Simulation summary

hexagonal AlN (layered, basal planes fixed flat) with site occupancies of 4.17% Mg (cation) and 4.17% O (anion), no applied stress, one SQS realization with cell contents Al$_{46}$Mg$_2$N$_{46}$O$_2$
functional: r2SCAN+rVV10
mean Bader charge of Al: 2.53 e
mean Bader charge of Mg: 1.71 e
mean Bader charge of N: -2.53 e
mean Bader charge of O: -1.79 e

CHCHCHC adsorbed on Si-terminated ZrSi2(021) (axes c < a < b)
functional: RPBE//rev-vdW-DF2
remark: the same calculation in rev-vdW-DF2 missed its lab check
formation energy (against CH4(g) and H2(g)): 5.65 eV

wurtzite CdSe, Se-site Ge
functional: r2SCAN+rVV10 with HSE06 band edges
remark: spin-orbit coupling matters here, and is left out; a charge may not be stable; an unsure finite-size correction; may be too deep
transition level above valence band (+4/+2): 0.25 eV
transition level below conduction band (+4/+2): 1.33 eV

AlCl3 adsorbed on a clean amorphous HfO2 surface, non-dissociative adsorption, θ = 0.84 nm⁻²
functional: r2SCAN+rVV10
remark: one small patch, and a learned potential made the glass
deformation energy of the surface: 0.83 eV
deformation energy of the adsorbate: 0.90 eV
interaction energy of the deformed adsorbate and surface: -5.44 eV
nonlocal dispersion term of the adsorption energy: -0.38 eV
zero-point energy change on adsorption: 0.04 eV
highest harmonic wavenumber of the adsorbate: 845 cm-1

O vacancy near the interface of HfO$_2$/SiO$_2$ on Si(001), Si-coordinated site (CN = 2) in a-SiO$_2$, d = 2.2 Å from interface 1, upper Si(001) face in contact with SiO$_2$
functional: r2SCAN
remark: one site in one model; one charge is only metastable; not converged with the cell's size; the same calculation in HSE06 missed its lab check
transition level above valence band of Si (+2/+1): -1.20 eV
transition level above valence band of Si (+2/0): -1.15 eV
transition level above valence band of Si (+1/0): -1.10 eV

interstitial H at the coincidence interface of Al-terminated θ-CuAl2(001) with two sheets of graphene, most stable interstitial site, one solute atom per 1.08 nm², matched at 3:20 surface cells, rotated by 15°, graphene strained by 3.5% and -0.4%
functional: r2SCAN+rVV10
remark: not checked against measurements; an idealized interface, with no sites tried inside the graphene
segregation energy from an interstitial site in bulk CuAl2 (negative if bound): -0.54 eV

a free-standing (110) film of 3 cation layers cut from zinc blende (F-43m) GaN, indexed on a 4.5 × 4.5 × 4.5 Å cell, bare
functional: r2SCAN+rVV10
remark: this method missed its lab check
change from the bulk in the spacing between cation layers 1 and 2 (counted from the surface, mean of both faces): -10.0 %

SiH$_3$SiH$_2$SiH$_2$ on the Sc/Si-terminated ScSi(010) surface (c < a < b setting)
functional: r2SCAN+rVV10//rev-vdW-DF2
remark: the same calculation in rev-vdW-DF2 missed its lab check; the program warned about an electronic state
formation energy (against SiH4(g) and H2(g)): -2.03 eV